First-principles data

Within HSE06, an H atom in an interstitial position near the boundary between monoclinic HfO2(001) and amorphous SiO2 (0.5 Å into the amorphous SiO2 from interface 1, bonded to 1 O at charge +1, bonded to 2 Hf at charge -1) (remark: one site in one model; a metastable level; the H stays a proton, with its electrons on the stack's own atoms; this method missed its lab check) is found to have an optical level for charge 0 to +1, above the valence-band maximum of monoclinic HfO2 of 4.16 eV, a structural relaxation energy after vertical charging, q = 0 to q = +1 of 1.22 eV and a configuration coordinate displacement ΔQ for the +1/0 transition of 3.5 amu^½ Å.